According to r2SCAN, V_O near the interface of orthorhombic Hf0.5Zr0.5O2 with its (100) face on amorphous SiO2 (5.8 Å into the amorphous SiO2 from interface 2, at a site bonded to 2 Si) (remark: one site in one model; a metastable level in HSE06; the same calculation in HSE06 missed its lab check) has a transition level above valence band of orthorhombic Hf0.5Zr0.5O2 (+2/+1) of 0.42 eV and a transition level above valence band of orthorhombic Hf0.5Zr0.5O2 (+1/0) of 0.21 eV.